{"compound": "tetragonal LaZnPO", "space_group": "P4/nmm, #129", "system": "(102) slab, ZnO termination above P", "method": "r²SCAN", "surface formation energy [J/m^2]": 0.72}
{"compound": "orthorhombic Co5Ga6", "space_group": "Immm, #71", "system": "(001) slab, Co termination above CoGa2", "method": "r²SCAN", "surface formation energy [J/m^2]": 1.47}
{"compound": "cubic K2Sn2O3", "space_group": "I2_13, #199", "system": "(100) slab, a half-occupied layer of K4O2 termination above O", "method": "r²SCAN", "remark": "The ionisation energy lies outside the usual range, so it may be wrong", "surface formation energy [J/m^2]": 0.55}
{"compound": "orthorhombic VCrB3", "space_group": "Cmcm, #63", "system": "(010) slab, Cr termination above B", "method": "r²SCAN", "surface formation energy [J/m^2]": 2.75}
{"compound": "trigonal NiCoAsO6", "space_group": "P-31c, #163", "system": "(10-10) slab, AsO2 (out of CoAsO4) termination above CoO2 (out of CoAsO4) and Ni2O4", "method": "r²SCAN", "surface formation energy [J/m^2]": 1.20}
{"compound": "monoclinic Dy2Mo3Si4", "space_group": "P2_1/c, #14", "system": "(100) slab, Si termination above Dy", "method": "r²SCAN", "surface formation energy [J/m^2]": 1.67}
{"compound": "hexagonal GdB2 (gadolinium diboride)", "space_group": "P6/mmm, #191", "system": "(0001) slab, a half-occupied layer of Gd termination above 2 B", "method": "r²SCAN", "surface formation energy [J/m^2]": 2.38}
{"compound": "thortveitite-type manganous pyrophosphate", "space_group": "C2/m, #12", "system": "(010) slab, Mn termination above 2 O", "method": "r2SCAN+U", "surface formation energy [J/m^2]": 0.83}
{"compound": "Zn2Sn2Sb3As", "space_group": "C2", "system": "(001) surface, ending in half a plane of Sb over Zn", "method": "r2SCAN+rVV10", "surface formation energy [J/m^2]": 0.67}
{"compound": "monoclinic MnF3 (manganese trifluoride)", "space_group": "C2/c, #15", "system": "(100) slab, a half-occupied layer of F termination above F and Mn", "method": "r2SCAN+U", "surface formation energy [J/m^2]": 0.41}
{"compound": "BaCu3InS4", "space_group": "Ama2", "system": "(100) surface, ending in half a plane of Ba over S", "method": "r²SCAN", "surface formation energy [J/m^2]": 0.43}
{"compound": "MoP4", "space_group": "C2/c", "system": "(110) surface, ending in half a plane of P over P", "method": "r²SCAN", "surface formation energy [J/m^2]": 1.34}
{"compound": "hexagonal Sr4OCl6 (strontium oxide chloride)", "space_group": "P6_3mc, #186", "system": "(11-20) slab, Cl (out of SrCl2) termination above SrCl (out of SrCl2) and Sr2OCl2", "method": "r2SCAN+rVV10", "surface formation energy [J/m^2]": 0.40}
{"compound": "tetragonal Pd8In2Se", "space_group": "P4/mmm, #123", "system": "(001) slab, a half-occupied layer of Se termination above 2 Pd", "method": "r²SCAN", "surface formation energy [J/m^2]": 0.91}
{"compound": "stannite Cu2HgSnTe4", "system": "(001) slab, a half-occupied layer of Cu termination above 2 Te", "method": "r2SCAN+rVV10", "surface formation energy [J/m^2]": 0.42}
{"compound": "tetragonal Sc4GeS3", "space_group": "I4/mmm, #139", "system": "(100) slab, Sc4GeS3 termination above Sc4GeS3", "method": "r²SCAN", "surface formation energy [J/m^2]": 0.68}
{"compound": "δ′-SrSiO3", "space_group": "P21/c", "system": "(10-2) surface, ending in O (out of SrO) over Sr (out of SrO) and Si", "method": "r²SCAN", "surface formation energy [J/m^2]": 0.89}
{"compound": "hexagonal TmCo4B", "space_group": "P6/mmm, #191", "system": "(10-11) slab, a half-occupied layer of Tm termination above Co", "method": "r²SCAN", "surface formation energy [J/m^2]": 2.31}
{"compound": "PdPt3Cu2", "space_group": "P-3m1", "system": "(10-10) surface, ending in PtCu over PdPt", "method": "r²SCAN", "surface formation energy [J/m^2]": 1.97}
{"compound": "orthorhombic TiCuGe", "space_group": "Pnma, #62", "system": "(100) slab, Ti termination above Cu", "method": "r²SCAN", "surface formation energy [J/m^2]": 1.99}
{"compound": "Lu2Ni3B6", "space_group": "Cmmm", "system": "(221) surface, ending in 2 B over B", "method": "r²SCAN", "surface formation energy [J/m^2]": 2.06}
{"compound": "tetragonal BaMgBiF", "space_group": "P4/nmm, #129", "system": "(101) slab, Ba termination above MgF", "method": "r2SCAN+rVV10", "surface formation energy [J/m^2]": 0.66}
{"compound": "orthorhombic Y2Ru2In", "space_group": "Immm, #71", "system": "(011) slab, a half-occupied layer of In termination above YRu", "method": "r²SCAN", "surface formation energy [J/m^2]": 1.42}
{"compound": "hexagonal BaPd3Cu2", "space_group": "P6/mmm, #191", "system": "(0001) slab, a half-occupied layer of BaCu2 termination above 3 Pd", "method": "r²SCAN", "surface formation energy [J/m^2]": 1.48}